Calculated properties

Task: estimate the PBEsol result for the CuPd6AuSn4 (10-10) surface (P-3m1) (3.9 Å thick film).
Answer: density of states within about 0.2 eV of the Fermi level 0.459 states/eV per atom

Q: What does PBEsol give for MoRu2 (P6_3/mmc)?
A: The density of states within about 0.2 eV of the Fermi level is 0.933 states/eV per atom.

Q: What does r2SCAN+D3(BJ)-ATM give for Ti3Ru2 (P4/mmm)?
A: The density of states within about 0.2 eV of the Fermi level is 0.568 states/eV per atom.

Q: What does LDA give for the (100) surface of SrPd2GaSn (P4/nmm) (6.9 Å film)?
A: The density of states within about 0.2 eV of the Fermi level is 0.620 states/eV per atom.

Task: estimate the r²SCAN result for the Sc6IrCo5 (010) surface (Cmmm) (13.1 Å thick film).
Answer: density of states within about 0.2 eV of the Fermi level 0.533 states/eV per atom and largest spin moment on one atom 1.486 μB

Task: estimate the MVS result for a film with its surfaces parallel to the (100) planes of SrMgAg5 (roughly 7 angstroms thick) (remark: doubtful).
Answer: density of states within about 0.2 eV of the Fermi level 0.361 states/eV per atom

Task: estimate the r²SCAN result for the CoPdGe2Si2 (11-20) surface (R3m) (4.0 Å thick film).
Answer: density of states within about 0.2 eV of the Fermi level 0.426 states/eV per atom

Task: estimate the OFR2 result for the HfZrZn4 (100) surface (Immm) (4.3 Å thick film).
Answer: density of states within about 0.2 eV of the Fermi level 1.278 states/eV per atom

Q: What does SCAN+rVV10 give for RhPt5 (P4/mmm)?
A: The density of states within about 0.2 eV of the Fermi level is 1.653 states/eV per atom.

Q: What does r²SCAN give for the V4WIr5 (110) surface (P4/mmm) (3.9 Å thick film) (remark: doubtful)?
A: The density of states within about 0.2 eV of the Fermi level is 1.143 states/eV per atom.

Q: What does PBEsol give for the Pd3CuIn2 (110) surface (P4/mmm) (4.6 Å thick film)?
A: The density of states within about 0.2 eV of the Fermi level is 0.453 states/eV per atom.

Q: What does rev-vdW-DF2 give for NbRh2Al3 (P4/mmm)?
A: The density of states within about 0.2 eV of the Fermi level is 0.386 states/eV per atom.

Q: What does r²SCAN give for a film with its surfaces parallel to the (100) planes of Ca3Mg2Al7 (thickness: approx. 14 Å, indexing: ordered cell, substitution: Sn for outermost Al) (remark: doubtful: a label or description may not fit the structure that was computed)?
A: The density of states within about 0.2 eV of the Fermi level is 0.390 states/eV per atom.

Q: What does r²SCAN give for the (10-10) surface of TiPd2In (P63/mmc) (3.8 Å film)?
A: The density of states within about 0.2 eV of the Fermi level is 1.278 states/eV per atom.

Q: What does HSE06 give for the Sc3FeGa3Sn2 (10-10) surface (P-62m) (12.0 Å thick film)?
A: The density of states within about 0.2 eV of the Fermi level is 0.362 states/eV per atom.

Task: estimate the r²SCAN result for MoRuNi (P2_1/m).
Answer: density of states within about 0.2 eV of the Fermi level 0.731 states/eV per atom

Task: estimate the HSE06 result for the IrNi3CuAl5 (110) surface (P4mm) (6.2 Å thick film).
Answer: density of states within about 0.2 eV of the Fermi level 0.340 states/eV per atom

Task: estimate the PBEsol result for a film with its surfaces parallel to the (001) planes of Ti2As (thickness ≈ 14 Å, V substituted for the outermost Ti).
Answer: density of states within about 0.2 eV of the Fermi level 0.825 states/eV per atom

Task: estimate the r²SCAN result for PtTe5 (P2/m).
Answer: density of states within about 0.2 eV of the Fermi level 0.219 states/eV per atom

Task: estimate the rVV10 result for the Rb2TcBr2I4 (001) surface (C2/m) (12.6 Å thick film).
Answer: density of states within about 0.2 eV of the Fermi level 1.369 states/eV per atom

Task: estimate the PBEsol result for a (100) film of Pt8Al (about 8 Å thick ({110} on the underlying cubic axes)).
Answer: density of states within about 0.2 eV of the Fermi level 1.239 states/eV per atom

Task: estimate the r2SCAN+SOC result for the Pt4CuGa (110) surface (C2/m) (10.8 Å thick film).
Answer: density of states within about 0.2 eV of the Fermi level 0.632 states/eV per atom

Q: What does r²SCAN give for the TiTaNb2C3 (11-20) surface (R3m) (7.8 Å thick film)?
A: The density of states within about 0.2 eV of the Fermi level is 0.547 states/eV per atom.

Q: What does r2SCAN+rVV10 give for a sheet of 1T'-WTe2 (P21/m) (1 layer)?
A: The density of states within about 0.2 eV of the Fermi level is 0.133 states/eV per atom.

Q: What does vdW-DF-cx give for the Au3Bi5Sb (10-10) surface (P31m) (11.7 Å thick film)?
A: The density of states within about 0.2 eV of the Fermi level is 0.504 states/eV per atom.

Task: estimate the r²SCAN result for the Mg2Ir2Al (100) surface (Immm) (3.9 Å thick film).
Answer: density of states within about 0.2 eV of the Fermi level 1.188 states/eV per atom

Q: What does PBEsol give for a film with its surfaces parallel to the (001) planes of Mn2Zn5 (~10 Å thick ({11-23} of the parent hexagonal lattice), outermost Mn replaced by Cr)?
A: The density of states within about 0.2 eV of the Fermi level is 0.552 states/eV per atom, the spin polarisation near the Fermi level is -21.61 % and the largest spin moment on one atom is 3.803 μB.

Q: What does HSEsol give for MgTbNi (Cmcm)?
A: The density of states within about 0.2 eV of the Fermi level is 0.501 states/eV per atom, the spin polarisation near the Fermi level is -2.06 % and the largest spin moment on one atom is 6.089 μB.

Q: What does HSE06 give for the PdAu2In (100) surface (I-4m2) (4.1 Å thick film)?
A: The density of states within about 0.2 eV of the Fermi level is 0.415 states/eV per atom.

Q: What does r²SCAN give for the full-Heusler TiMn2Ge (110) surface (4.1 Å thick film) (remark: doubtful)?
A: The density of states within about 0.2 eV of the Fermi level is 0.522 states/eV per atom, the spin polarisation near the Fermi level is -15.80 % and the largest spin moment on one atom is 2.770 μB.

Task: estimate the LDA result for stannite Cu2FeSnS4 (remark: not the ground state).
Answer: density of states within about 0.2 eV of the Fermi level 0.449 states/eV per atom, spin polarisation near the Fermi level -38.55 % and largest spin moment on one atom 2.902 μB

Q: What does PBEsol give for the Ti4C2AsP (11-20) surface (P-6m2) (6.3 Å thick film)?
A: The density of states within about 0.2 eV of the Fermi level is 0.613 states/eV per atom.